Compound, Symmetry, Functional, Remark, Highest zone-center phonon [cm⁻¹]
Fe2NiGa, F-43m, PET-OMat-S (machine-learned potential), without LO-TO splitting, 260
I6K2LaRb, R3, MACE-MPA-0 (machine-learned potential), without LO-TO splitting, 117
CdZn4SSe4, I-4m2, DFT-PBEsol, without LO-TO splitting, 292
WNi, Pmma, vdW-DF2, without LO-TO splitting, 228